Simulation summary

Compound & System & Functional & Distance from the Mg atom to its nearest neighbour, S (charge +2) [Å] \\
\hline
wurtzite CdS & Mg interstitial & HSE06 hybrid DFT & 2.59 \\